{"compound": "amorphous In-Zn-O with In:Zn = 1:1", "system": "Zn atom (bonded to 4 O; 2.96 Å from the defect) at interstitial H (charge +1; as a hydroxyl; nearest metals Zn at 2.3 Å, Zn at 2.3 Å, Zn at 2.6 Å, Zn at 2.9 Å and In at 3.0 Å)", "method": "LAK on r²SCAN geometries", "remark": "such values missed their lab check; a learned potential made the glass", "⁶⁷Zn NMR quadrupolar coupling parameter C_Q [MHz]": 22.4}
{"compound": "NiSi2", "system": "open step along [11-2] on the (111) surface, fluorite structure, unreconstructed, terrace ending in a whole Si-Ni-Si layer, one layer high, from the vicinal (597) surface with terraces 13.3 Å wide, third lowest-energy edge termination in PBEsol at midway chemical potentials, whose least coordinated atom is Ni with 4 neighbours, with 1 fewer Si atom per period than the crystal and its terraces would have", "method": "PBEsol", "drop in ledge energy per repeat length on geometry optimization [meV]": 366, "total coordination deficit per step period relative to the terraces (r_cut = 2.80 Å)": 4, "step-edge repeat length [Å]": 6.60, "ledge height [Å]": 3.11}
{"compound": "baddeleyite-type HfO2", "system": "Al_Hf–Lu_Hf, charge -1, spin 1/2, about C1 symmetry, nucleus: O with 3 Hf at 2.10 to 2.15 Å and 1 O at 2.18 Å, 2.18 Å from the atom with the most spin", "method": "HSE06", "remark": "this charge is never the stable one", "oxygen-17 hyperfine interaction tensor eigenvalue closest to zero [MHz]": -2.84, "¹⁷O HFC principal value Aii (second largest in magnitude) [MHz]": -3.17, "largest-magnitude principal value of the ¹⁷O hyperfine tensor [MHz]": -205, "core contribution to the ¹⁷O Fermi contact term [MHz]": 57.5}
{"compound": "InN", "system": "Pd_i center", "method": "r²SCAN with HSE06 band edges", "remark": "an unsure finite-size correction; a lower state may be missing; this method missed its lab check on levels", "zero-phonon line for hole capture in charge state +1 [eV]": 0.45}
{"compound": "amorphous In-Ga-O with In:Ga = 1:5", "system": "O atom (bonded to 2 In and 1 Ga; to 1 In and 2 Ga without the defect; 3.38 Å from the defect) at an O vacancy (charge +2; the missing O was bonded to 2 Ga; nearest metals Ga at 2.7 Å, Ga at 2.7 Å, Ga at 2.9 Å, Ga at 2.9 Å and Ga at 3.4 Å)", "method": "HSE06 on r²SCAN geometries", "remark": "such values missed their lab check; a learned potential made the glass; includes a lasting rearrangement of the glass; the sign means little, as η is near 1", "C_Q(¹⁷O) [MHz]": 3.89}
{"compound": "As vacancy near the Al2O3/In0.5Ga0.5As(001) interface with As termination", "system": "9.7 Å deep in In0.5Ga0.5As, measured from interface 1 (upper As-terminated (001) face of In0.5Ga0.5As against Al2O3), 2 Ga + 2 In neighbours", "method": "TASK", "remark": "one site in one model; a metastable level in HSE06; the same calculation in HSE06 missed its lab check", "Fermi level position above the In0.5Ga0.5As VBM where the stable charge state changes between +1 and 0 [eV]": 0.62}
{"compound": "rhombohedral BaTiO3", "system": "Ir_Ba center", "method": "HSE06", "remark": "spin-orbit coupling matters here, and is left out; less sure for a partly filled d or f shell; a charge may not be stable; the host's gap is unsure", "E(+4/+3) - E_VBM [eV]": 1.14, "E_CBM - E(+4/+3) [eV]": 3.02, "E(+3/+2) - E_VBM [eV]": 1.22, "E_CBM - E(+3/+2) [eV]": 2.94, "E(+2/+1) - E_VBM [eV]": 1.27, "E_CBM - E(+2/+1) [eV]": 2.88}
{"compound": "Ta2N", "space_group": "P-31m, trigonal", "system": "K_Ta center", "method": "PBEsol on r²SCAN geometries", "remark": "not checked against measurements", "defect formation energy of dissolved K, chemical potentials fixed by bulk K and bulk Ta [eV]": 5.32}
{"compound": "amorphous oxide with a metal composition of In:Ga:Zn = 3:2:1", "system": "In atom (bonded to 5 O; to 6 O without the defect; 2.48 Å from the defect) at an O vacancy (charge +2; the missing O was bonded to 3 In and 1 Ga; nearest metals In at 2.3 Å, In at 2.4 Å, Ga at 2.4 Å, In at 2.5 Å and Ga at 3.7 Å)", "method": "LAK on r²SCAN geometries", "remark": "such values missed their lab check, which had only other elements; a learned potential made the glass", "¹¹⁵In C_Q [MHz]": 273}
{"compound": "antipolar orthorhombic (Pbca) HfO2 co-doped with 6.25 cat.% La and 6.25 cat.% Nb", "system": "polar-phase (001) in-plane lattice, ε∥ = +2%, this phase in its lowest-energy epitaxial orientation, single quasirandom Hf28La2Nb2O64 supercell", "method": "HSE06 on r²SCAN+rVV10 geometries", "remark": "not checked against measurements", "energy relative to the polar orthorhombic Pca2_1 film [meV per formula unit]": -5.0}
{"compound": "bare GaAs(111)B-(2×2)", "system": "reaction GaCl3(g) → GaCl2* + Cl* (dissociative adsorption) at two atoms of one trimer (bare As and bare As), 1.66 nm² surface cell", "method": "transition-state theory on r²SCAN+rVV10", "remark": "this method missed its lab check on barriers", "lg(r/s⁻¹) per free surface site, gas → TS, 1 Torr, 400 °C": -1.6, "lg(r/s⁻¹) per free surface site, gas → TS, 1 Torr, 550 °C": -0.9, "lg(r/s⁻¹) per free surface site, gas → TS, 1 Torr, 700 °C": -0.4, "lg(k/s⁻¹), adsorbed state → TS, at 400 °C": 3.5, "lg(k/s⁻¹), adsorbed state → TS, at 550 °C": 5.2, "lg(k/s⁻¹), adsorbed state → TS, at 700 °C": 6.4}
{"compound": "tetragonal P42/nmc ZrO2 (100) film sandwiched between Ru(0001) electrodes under short-circuit conditions", "system": "8 cation planes thick, clamped to the polar phase's lattice, pseudocubic indices, fourfold axis in the plane along the polar phase's long axis, hcp Ru strained to fit the film, abrupt single-domain model", "method": "PBEsol on r²SCAN+rVV10 geometries", "remark": "not checked against measurements; the electrode is strained by up to 5.5%; the film's middle turned polar", "magnitude of the out-of-plane electric field in the film [MV/cm]": 1.2}
{"compound": "pristine Rh(111)", "system": "surface Rh atom (bonded to 9 Rh, and to Cl of the adsorbate; 0.1 Å above the adsorbate-free surface's top heavy atom; one of 2 alike) beside intact adsorbed SiMeCl3, adsorption density 1.01 nm⁻²", "method": "r²SCAN ΔSCF on r²SCAN+rVV10 geometries", "remark": "its lab check passed, but had no case like this; at best metastable, as a reacted form is lower", "Rh 3d5/2 BE (vs. EF, one-point calibration to experiment) [eV]": 306.83, "Rh 3d5/2 chemical shift referenced to the substrate's own Rh 3d5/2 line [eV]": -0.39, "initial-state term of ΔEB(Rh 3d5/2) relative to the substrate line [eV]": -0.44, "ΔBE_final(Rh 3d5/2) vs. substrate peak [eV]": 0.05}
{"compound": "H interstitial near the SiO2–Si(111) interface", "system": "bonded to 2 Si (charge +1) or 1 Si (charge -1), 0.8 Å into Si from interface 1", "method": "HSE06", "remark": "one site in one model; its depth differs with its charge; this method missed its lab check", "trap energy ET − EV for the +1/-1 transition, referenced to the Si valence band [eV]": 0.93, "depth of the (+1/-1) transition level below the Si conduction band edge [eV]": 0.20, "Et − Ev (+1/-1), a-SiO2 [eV]": 4.43, "separation between the amorphous SiO2 conduction-band edge and the +1/-1 trap level, EC − Et [eV]": 3.05}
{"compound": "pristine NiAl(110)", "system": "ordered monolayer of the alkyne C8H6 (R-C≡CH → RCC* + ½ H2, R = phenyl), coverage 3.46 molecules nm⁻², 2 per surface cell", "method": "BEEF-vdW on rev-vdW-DF2 geometries", "remark": "this kind of calculation missed its lab check; such changes were mostly too negative", "ΔΦ [eV]": -1.44}
{"compound": "amorphous SiO2 with 4.1 OH/nm²", "system": "band of the O-H stretch of OH bonded to Hf (the lower in wavenumber of 2 such; one mode per cell) at the reacting site after the step O-H* + O-Hf(OH)3* → (O)2Hf(OH)2* + H2O (earlier: HfCl4 binds at O-H and loses Cl as HCl, then H2O replaces the grafted group's Cl with OH, releasing HCl (three times)), cell area 1.5 nm²", "method": "PBEsol", "remark": "one small patch, and a learned potential made the glass; the product may have lower forms", "average bond length for the stretching mode [Å]": 0.971}
{"compound": "bare rutile SnO2(110)", "system": "ordered monolayer of the carboxylic acid C13H10O2 (R-COOH → RCOO* + H*, R = biphenyl-4-yl, H* on a surface anion)", "method": "rev-vdW-DF2", "remark": "not checked against measurements; sensitive to the slab's thickness; a small difference, which magnifies errors; at one density or more, not every molecule is bonded to the surface; at one density or more, protons moved, so the layer isn't quite the equation's product", "reaction energy ΔEr per molecule inserted into the monolayer (from 3.11 to 4.66 molecules/nm², negative if downhill) [eV]": -2.0}
{"compound": "the aqueous cleavage of the Al-O bond of Al(OH)2(H2O)-OAl(OH)2(H2O) (a cluster model of Al2O3) by H2PO4⁻", "system": "3 further explicit waters, etchant at 1 mol/L, a path on which the metal first binds the new group", "method": "ωB97M-V/C-PCM//B3LYP-D4", "remark": "this method missed its lab check; the change with temperature is unreliable; the metal has fewer neighbors than in many solids, so may react far more easily than its film; the metal may hold too few waters; ωB97M-V's barriers on metals are below measured ones; forms with a further bridge, which can be much lower, were left out", "log10 of the pseudo-first-order Eyring rate constant per bond in s⁻¹ at 80 °C and 1 mol/L etchant": 7.6, "log10 of the pseudo-first-order Eyring rate constant per bond in s⁻¹ at 160 °C and 1 mol/L etchant": 8.6}
{"compound": "amorphous oxide with a metal composition of In:Ga:Zn = 5:1:6", "system": "Zn atom (neighbours O at 1.91, 1.95 and 2.04 Å; H at 1.60 Å; nearest metal In at 2.86 Å; 1.6 Å from the defect) at an O vacancy holding one H (charge -1; as H on metal; the missing O was bonded to 3 In and 1 Zn; nearest metals Zn at 1.7 Å, In at 1.9 Å, In at 2.7 Å, Zn at 3.1 Å and In at 3.2 Å)", "method": "LAK on r²SCAN geometries", "remark": "such values missed their lab check; a learned potential made the glass; metals trap two of the electrons, and in HSE06 such forms are almost never as stable as charge +1", "⁶⁷Zn NMR quadrupolar coupling parameter C_Q [MHz]": 19.5, "quadrupolar asymmetry parameter ηQ": 0.39}
{"compound": "Ni2Al3", "space_group": "P-3m1, trigonal", "system": "(11-20) cleavage, Strukturbericht D5_13, fracture plane between atomic layers 2.00 Å apart, Ni+Al outermost on each half", "method": "r2SCAN", "tensile stress across the cleavage plane when rigidly opened by 0.15 Å [GPa]": 14.2, "tensile stress across the cleavage plane when rigidly opened by 0.3 Å [GPa]": 22.0, "tensile stress across the cleavage plane when rigidly opened by 0.45 Å [GPa]": 25.8, "tensile stress across the cleavage plane when rigidly opened by 0.55 Å [GPa]": 26.4, "tensile stress across the cleavage plane when rigidly opened by 0.6 Å [GPa]": 26.2, "tensile stress across the cleavage plane when rigidly opened by 0.8 Å [GPa]": 24.6}
{"compound": "orthorhombic Sb2Se3", "space_group": "Pnma, orthorhombic", "system": "I_Se center, Wyckoff 4c, CN = 3 (Sb), d_avg = 2.76 Å", "method": "r²SCAN+rVV10 with HSE06 band edges", "remark": "a lower state may be missing; this method missed its lab check", "upper limit of the stable charge-state range [e]": 1, "minimum stable charge state [e]": -1}
{"compound": "aqueous-phase scission of the silicon–germanium bond in SiH2(GeH3)-GeH3 (a molecular model for SiGe) by the OH⁻ ion", "system": "6 extra explicit H2O, [etchant] = 1 M, associative pathway", "method": "r²SCAN-D4/SMD//B3LYP-D4", "remark": "this method missed its lab check; ωB97M-V's barriers for Ge and SiGe are far above those from measured etch rates", "Gibbs free energy barrier at 25 °C (largest rise from the reactants or any preceding minimum) [kJ mol⁻¹]": 54.6, "log10 of the pseudo-first-order Eyring rate constant per bond in s⁻¹ at 25 °C and 1 mol/L etchant": 3.2}
{"compound": "Zn_4 on α-Al2O3(0001) with 15.3 μ-OH per nm² (hydroxylated surface)", "system": "without surface reaction", "method": "PBEsol", "remark": "the same calculation in r2SCAN+rVV10 missed its lab check; the flat form isn't level", "energy of the heaped or upright form relative to the flat-lying form [eV]": -0.69}
{"compound": "BaF2", "space_group": "Fm-3m", "system": "fluorite-type structure, in tension along [110], other stresses relaxed", "method": "r2SCAN", "true stress σ at a tensile strain of 15% [GPa]": 7.86}